DFT results

We ran anisotropic Eliashberg theory in PBEsol on Zr2SiN (space group P63/mmc) and found that its anisotropic Eliashberg T_c is 3.4 K.

We ran anisotropic Eliashberg theory in PBEsol on Ba3Sn5 (space group Cmcm) and found that its anisotropic Eliashberg T_c is 0.6 K.